{"compound": "rhombohedral Ag2AlCu4", "space_group": "R3m", "method": "EAM (force field)", "G_VRH [GPa]": 31.75, "Hill Young's modulus EH [GPa]": 87.34, "elastic stiffness constant C11 [GPa]": 163.5, "elastic stiffness constant C12 [GPa]": 90.74, "elastic stiffness constant C13 [GPa]": 87.10, "elastic stiffness constant C33 [GPa]": 197.1}
{"compound": "monoclinic Ga5InS2Te4", "space_group": "Cm", "method": "rVV10", "G_VRH [GPa]": 13.53, "Hill Young's modulus EH [GPa]": 34.18, "Hill-averaged Poisson ratio": 0.263}
{"compound": "monoclinic Al3Ga5Sb8", "space_group": "Cm", "method": "DFT (PBEsol)", "G_VRH [GPa]": 30.56, "Hill Young's modulus EH [GPa]": 76.88, "Hill-averaged Poisson ratio": 0.258, "estimated Vickers hardness (empirical correlation) [GPa]": 4.614}
{"compound": "tetragonal CuTa2W", "space_group": "P4/mmm", "method": "EAM (force field)", "remark": "doubtful: it relaxed to a cell whose proportions differ from the given one's by over 8%", "G_VRH [GPa]": 71.93, "Hill Young's modulus EH [GPa]": 188.3, "elastic stiffness constant C11 [GPa]": 230.7, "elastic stiffness constant C12 [GPa]": 135.9, "elastic stiffness constant C13 [GPa]": 133.2, "elastic stiffness constant C33 [GPa]": 216.3}